formula; system; theory; remark; E_seg,min (from a bulk Rh substitutional site, negative if bound) [eV]
Cl at the fcc Rh Σ5 (210)[001] symmetric tilt GB; one solute atom per 0.81 nm²; DFT-r2SCAN; this method missed its lab check; -1.57
S at the coincidence interface of Rh(111) with N-terminated TiN(111); one solute atom per 1.00 nm², matched at 16:13 surface cells, rotated by 13.9°, TiN strained by -0.4% and -0.4%; RPBE; "not checked against measurements; an idealized interface, with no sites tried inside the TiN"; -1.30